Computed values

Q: What does MS-B86bl give for the (100) surface of Au4Sn2Bi3 (space group C2/m) (11.8 Å film)?
A: The workfunction is 4.08 eV.